Calculations on rhombohedral AsCdInS in R3m with PET-MAD-S 1.6 (machine-learned potential) yield a K_0 of 56 GPa.